First-principles data

silanol-terminated SiO2 (α-cristobalite, (101) face) with 4.9 single ≡Si–OH sites per nm², N atom (in C7H12NOZr; bonded to 2 C and Zr) of the adsorbed product of the step O-Zr(C5H5)(NMe2)2* + H2O → O-Zr(C5H5)(NMe2)(OH)* + HNMe2 (earlier: ZrCp(NMe2)3 binds at O-H and loses NMe2 as HNMe2), coverage 0.61 per nm²
functional: r2SCAN ΔSCF on r2SCAN+rVV10 geometries
remark: not checked against measurements; the product may have lower forms
core-level N 1s binding-energy shift (relative to N bonded to 2 C and Zr in gaseous ZrCp(NMe2)3): 0.52 eV
initial-state part of the N 1s shift (relative to N bonded to 2 C and Zr in gaseous ZrCp(NMe2)3): 1.00 eV
final-state (screening) part of the N 1s shift (relative to N bonded to 2 C and Zr in gaseous ZrCp(NMe2)3): -0.48 eV

amorphous Si3N4 bearing 4.3 NH2 groups and 4.3 NH groups per square nanometer, N atom (bonded to 2 H and N; donating an H bond to N) of intact adsorbed N2H4, coverage 0.86 per nm²
functional: HSE06 ΔSCF on r2SCAN+rVV10 geometries
remark: not checked against measurements; one small patch, and a learned potential made the glass; the surface is metastable, as it has a lower form
core-level N 1s binding-energy shift (relative to N bonded to 2 H and N in gaseous N2H4): -1.44 eV

hydroxyl-covered monoclinic HfO2(-111) with OH densities of 2.3 nm⁻² (terminal) and 2.3 nm⁻² (bridging), N atom (bonded to 2 C and Hf; accepting an H bond from O) of intact adsorbed Hf(NEtMe)4, coverage 0.76 per nm²
functional: HSE06 ΔSCF on r2SCAN+rVV10 geometries
remark: not checked against measurements
core-level N 1s binding-energy shift (relative to N bonded to 2 C and Hf in gaseous Hf(NEtMe)4): -0.21 eV

AlN, silicon substitutional on aluminum (SiAl), charge -1, atom: N with 1 Si at 1.80 Å and 3 Al at 1.86 to 1.98 Å, 1.8 Å from the defect
functional: PBEsol ΔSCF on r2SCAN geometries
remark: such values missed their lab check
core-level N 1s binding-energy shift (relative to the perfect crystal): -0.57 eV

bare Ru(0001), N atom (in C2H5N; bonded to 2 C, and to 2 Ru of the surface) of the adsorbed product of the step NMe2* → MeN=CH2* + H* (earlier: NMe2 is adsorbed alone), coverage 0.99 per nm²
functional: PBEsol ΔSCF on r2SCAN+rVV10 geometries
remark: not checked against measurements; the product may have lower forms
core-level N 1s binding-energy shift (relative to N bonded to H and 2 C in gaseous HNMe2, after adding the adsorbate-free surface's work function): -1.42 eV

alpha-Al2O3 in R-3c, N on O's site, charge +3, atom: N with 2 O at 1.49 to 1.51 Å and 3 Al at 2.09 to 2.27 Å, part of the defect
functional: HSE06 ΔSCF on r2SCAN geometries
remark: such values missed their lab check
core-level N 1s binding-energy shift (relative to N on O's site at charge -1): 9.03 eV